Calculated properties

We ran HSE06-D3(BJ)//r2SCAN+rVV10 on the reaction O-Hf(NEtMe)3* + Me2NNH2 → O-Hf(NEtMe)2(NHNMe2)* + HNEtMe (co-reactant's ligand exchange; following O-H* + Hf(NEtMe)4 → O-Hf(NEtMe)3* + HNEtMe; the grafted Hf is bonded to one O and one OH of the surface) on α-cristobalite SiO2(101) terminated by 4.9 non-geminal single silanol groups per nm² (1.63 nm² simulation cell) (remark: r2SCAN+rVV10 missed its lab check on barriers; a higher saddle may lie on the way; a lower path may exist) and found that its activation barrier (from the adsorbed state) is 1.48 eV, its transition-state energy (relative to the separated reactants) is 0.41 eV and its reverse barrier (from the adsorbed products) is 0.56 eV.
When an O atom (bonded to 1 In, 1 Ga and 2 Zn; 3.31 Å from the defect) at an O vacancy holding two H (charge 0; as two H on metals; the missing O was bonded to 3 In and 1 Ga; nearest metals Ga at 1.9 Å, In at 2.3 Å, In at 2.4 Å, In at 2.8 Å and In at 3.6 Å) in low-density a-InGaZnO4 model with ρ = 5.53 g·cm⁻³ is calculated with DFT-r2SCAN (remark: such values missed their lab check; a learned potential made the glass; includes a lasting rearrangement of the glass), the quadrupole coupling C_Q of ¹⁷O is 3.57 MHz and the field-gradient asymmetry η is 0.41.